Computed values

compound & system & theory & remark & lowest segregation energy, referenced to a substitutional site in bulk RhAl (negative values favour segregation) [eV] \\
\hline
P_Rh at the Σ3 (111)[1$\bar{1}$0] STGB in CsCl-type RhAl & 1 solute atom per 0.61 nm² & DFT (PBEsol) & not checked against measurements; the solute relaxes over 1 Å off that site & -2.09 \\